| formula | space group | theory | result |
|---|---|---|---|
| Cu2HfSeS2 | C2/m, No. 12 | r2SCAN | band centre from the valence band top (filled shells, S 3p) -3.78 eV |
| (C2H10N2)Br2 | C2/m | r2SCAN+rVV10 | mean Bader basin volume (C) 8.1 Å³; mean Bader basin volume (H) 4.1 Å³; mean Bader basin volume (N) 12.4 Å³; mean Bader basin volume (Br) 42.4 Å³ |
| LaCoIn2Te | P4/mmm | r2SCAN+rVV10 | field gradient Vzz (Te) -7.38 ×10²¹ V/m²; field gradient's asymmetry (Te) 0.00 |
| Tl2BaCr2O8 | R-3m, No. 166 | r2SCAN | gap slope with pressure -138 meV/GPa; theoretical gap slope with log volume 5.96 eV; theoretical least direct gap slope with log volume 5.71 eV; hydrostatic bulk modulus 43.1 GPa |
| ScNbCoRu | P4mm, No. 99 | r2SCAN | mean Bader charge (Sc) 1.49 e; mean Bader charge (Nb) 1.05 e; mean Bader charge (Co) -1.08 e; mean Bader charge (Ru) -1.45 e |
| C12H8FeMoN2O4 | P21/m, No. 11 | r2SCAN+rVV10 | gap slope with pressure 5.3 meV/GPa; theoretical gap slope with log volume -0.12 eV; theoretical least direct gap slope with log volume 0.02 eV; log moment slope with log volume 0.03; hydrostatic bulk modulus 21.7 GPa |
| Ti6Co2Ir | Immm, No. 71 | r2SCAN | wavelength (dip in reflectance) 400 nm; reflectance (dip in reflectance) 54 % |
| BaMnTeO6 | P312, No. 149 | r2SCAN+U | electrons per atom (filled shells, Ba 5p) 5.9; band centre from the valence band top (filled shells, Ba 5p) -9.84 eV; electrons per atom (filled shells, Mn 3d) 4.8; band centre from the valence band top (filled shells, Mn 3d) -3.29 eV; electrons per atom (filled shells, Te 5s) 0.7; band centre from the valence band top (filled shells, Te 5s) -8.74 eV |